Simulation summary

Compound, Symmetry, Case, Theory, Remark, Result
ligand dissociation step AlH2(acac)(ad) → AlH2(ad) + acac(ad) on the Al/Ru-terminated (110) face of RuAl, -, acac: acetylacetonate, harmonic transition-state theory on rev-vdW-DF2, "this method missed its lab check on barriers; only an estimate, as no saddle converged", "decadic logarithm of the forward rate coefficient in s⁻¹ at 200 °C -14.0; decadic logarithm of the forward rate coefficient in s⁻¹ at 300 °C -9.7; decadic logarithm of the forward rate coefficient in s⁻¹ at 400 °C -6.7; lg(k_rev/s⁻¹) at 300 °C, site-normalised, unit coverages 0.9; common logarithm of the reaction probability per molecule striking the surface from the gas at 300 °C 0.0"
Si(100)-2×1 fully terminated by H–Si–Si–H dimers, -, "reaction Si-H* + TaCl5 → Si-Cl* + TaHCl4 (ligand's swap with surface hydrogen), 1.18 nm² surface cell", transition-state theory on HSE06-D3(BJ)//r²SCAN+rVV10 with a ωB97M-V cluster correction, not checked against measurements, log10 of the reaction rate per free site (s⁻¹) from the gas phase at 1 Torr and 100 °C -2.3; log10 of the reaction rate per free site (s⁻¹) from the gas phase at 1 Torr and 200 °C -1.8; log10 of the reaction rate per free site (s⁻¹) from the gas phase at 1 Torr and 300 °C -1.4; log10 of the reaction rate per free site (s⁻¹) from the gas phase at 1 Torr and 400 °C -1.1; lg(k/s⁻¹) for passage over the barrier from the adsorbed state at 100 °C -1.9; lg(k/s⁻¹) for passage over the barrier from the adsorbed state at 200 °C 1.1
SiI3CH3(ads) → SiI2CH3(ads) + I(ads) on Si-terminated Mo5Si3(110), -, -, r²SCAN+rVV10//rev-vdW-DF2, the same calculation in rev-vdW-DF2 missed its lab check; DFT didn't follow the whole path, "activation barrier relative to the adsorbed reactant 0.19 eV; Ea,app (from the gas-phase reactant) -0.69 eV"
Si/Ti-terminated Ti5Si3(0001) with adsorbed SiH3OCH(CH3)2, -, -, detailed balance with unit sticking on RPBE//rev-vdW-DF2, the same calculation in rev-vdW-DF2 missed its lab check on binding energies; the program warned about an electronic state, log10 of the rate constant for desorption in s⁻¹ at 200 °C 0.9; log10 of the rate constant for desorption in s⁻¹ at 300 °C 4.0; log10 of the rate constant for desorption in s⁻¹ at 400 °C 6.2
BN, F-43m, "Mn on B's site, net spin 2 μB at charge +2 and 1 μB at charge +1", r²SCAN, such values missed their lab check, emission FWHM at 0 K for electron capture in charge state +2 0.50 eV
amorphous InGaO_x (In/Ga = 1/2), -, "O atom (bonded to 2 In and 2 Ga; to 2 In and 1 Ga without the defect; 2.48 Å from the defect) at an O vacancy holding one H (charge -1; as H on metal; the missing O was bonded to 1 In and 3 Ga; nearest metals Ga at 1.7 Å, Ga at 1.9 Å, Ga at 2.2 Å, In at 2.5 Å and Ga at 3.4 Å)", LAK on r²SCAN geometries, "such values missed their lab check; a learned potential made the glass; it may ionize in a larger cell; metals trap two of the electrons, and in HSE06 such forms are almost never as stable as charge +1", ¹⁷O quadrupole coupling constant (C_Q) -2.68 MHz
"bare tetragonal SrTiO3(001), SrO-ended", -, "etch step SOCl2(g) → Cl (on 4 Sr) + SOCl (on 1 O and 3 Sr), with the surface's Ti-O, Sr-O, Sr-O and Sr-O parted (SOCl2 breaking its S-Cl bond), 1.21 nm² cell", RPBE//r²SCAN+rVV10, not checked against measurements; a higher saddle may lie on the way; a lower path may exist; the path starts from an adduct; the saddle covers only a later part of the step; the saddle may be that of another motion, "forward activation energy, relative to the initial state (IS) -0.11 eV; TS energy relative to separated reactants -3.30 eV; largest cumulative energy rise between any state and a later one on the reaction pathway 0.00 eV"
rhombohedral bismuth telluride, R-3m, "sodium replacing bismuth (NaBi), atoms exchanged with reservoirs of the pure elements", rev-vdW-DF2 with HSE06 band edges, not checked against measurements, ΔHf (EF = E_VBM + Eg/2) -0.50 eV; favoured charge state with the Fermi energy at the middle of the band gap -2 e
bare Al(111), -, "C atom (in C12H10Co2O6; bonded to C, O and Co, and to Al of the surface; one of 2 alike) of reacted dicobalt hexacarbonyl tert-butylacetylene (rearranged), coverage 0.91 per nm²", RPBE ΔSCF on r²SCAN+rVV10 geometries, not checked against measurements; other products may be lower, "core-level C 1s binding-energy shift (relative to C bonded to O and Co in gaseous CCTBA, a mean over 6 such atoms, after adding the adsorbate-free surface's work function) -4.00 eV"
elementary step Ru(cyclo[CCHCHCHCH])(C2H5)(CO)2(ads) → Ru(C2H5)(CO)2(ads) + cyclo[CCHCHCHCH](ads) on the Ru(10-15) surface, -, -, harmonic transition-state theory on rev-vdW-DF2, "this method missed its lab check on barriers; an adsorbate's ring lies on the surface, and has nearly left its metal", decadic logarithm of the forward rate coefficient in s⁻¹ at 200 °C 4.8; decadic logarithm of the forward rate coefficient in s⁻¹ at 300 °C 6.4; decadic logarithm of the forward rate coefficient in s⁻¹ at 400 °C 7.5
ZnInGaO4 (indium gallium zinc oxide), R3m, "lithium replacing zinc (LiZn), ordered model, q = -1, n_def = 1×10²⁰ cm⁻³, T = 300 K, BTE-RTA without phonon-carrier scattering", HSE06 (partly with r²SCAN force constants) + T-matrix and Boltzmann transport, "the same calculation in r2SCAN missed its lab check on dopants that give free carriers; the defect's scattering is probably a little low; the real, disordered material conducts heat much less well", MFP at the 50% point of the phonon thermal conductivity accumulation function 180 nm
tetragonal rutile tin dioxide, -, "zinc-nitrogen pair (ZnSn–NO), charge -2, spin 1/2, about C2v symmetry, nucleus: O with 3 Sn at 2.02 to 2.10 Å, 2.7 Å from the atom with the most spin", PBEsol on HSE06 geometries, -, isotropic hyperfine parameter a for ¹⁷O 9.13 MHz; uniaxial hyperfine constant b of the oxygen-17 nucleus (A∥ = a + 2b) -1.86 MHz; CQ(¹⁷O) 5.86 MHz; spin density integrated over the atom's Voronoi cell 0.004 electrons
Ir(111) slab with a p(2×2) array of O adatoms in threefold fcc positions (¼ monolayer), -, "surface Ir atom (bonded to O and 9 Ir, and to Sn of the adsorbate; 1.2 Å below the adsorbate-free surface's top heavy atom; one of 3 alike) beside reacted SnCl4 (split into ClSn (on Ir) and 3 × Cl (on Ir)), surface coverage 0.98 nm⁻²", RPBE ΔSCF on r²SCAN+rVV10 geometries, "its lab check passed, but had no case like this; other products may be lower", "Ir 4f7/2 binding energy (referenced to the Fermi level, calibrated to one measured line) 60.62 eV; ΔEB(Ir 4f7/2) relative to the substrate line -0.19 eV"
3C polytype of SiC (F-43m) in which zinc substitutes for 1.56% of the carbon atoms (7.6×10²⁰ dopants per cm³), -, "periodic neutral impurities, r2SCAN lattice of the undoped host, spin-orbit coupling neglected", LAK on r²SCAN geometries, not checked against measurements, "shift of the valence band maximum on doping, referenced to the host atomic cores -0.099 eV; valence-band-edge spectral weight after doping 87 %; Zn contribution to the valence band maximum 0.5 %; valence-band-edge spin splitting ΔEv (minority − majority) 0.019 eV; conduction-band shift ΔEc relative to the undoped crystal, aligned at the host cores 0.027 eV; conduction-band-edge spectral weight after doping 97 %"
non-crystalline Ga2O3, -, "Ga atom (neighbours O at 1.83, 1.85, 1.86, 1.93 and 2.31 Å; nearest metal Ga at 2.94 Å; 1.93 Å from the defect) at an O vacancy (charge +2; the missing O was bonded to 3 Ga; nearest metals Ga at 1.9 Å, Ga at 2.2 Å, Ga at 2.9 Å, Ga at 3.0 Å and Ga at 3.2 Å)", HSE06 on r²SCAN geometries, such values missed their lab check; a learned potential made the glass; includes a lasting rearrangement of the glass, C_Q(⁷¹Ga) 19.7 MHz; quadrupolar asymmetry parameter ηQ 0.64
unsupported (101) nanosheet comprising 3 cationic layers of t-Hf0.5Zr0.5O2 (P42/nmc), -, "top and bottom each with 4 replacement(s) of one O by 2 F per 45 Å² cell, alternating atomic layers of Hf and Zr, (hkl) in the 3.6 × 3.6 × 5.2 Å setting", r²SCAN+rVV10, not checked against measurements; it may have no barrier to the lower form; only metastable, cation layer 1–2 spacing change vs. bulk (layer 1 on the higher-E_vac side) 0.9 %; cation layer 2–3 spacing change vs. bulk (layer 1 on the higher-E_vac side) 0.8 %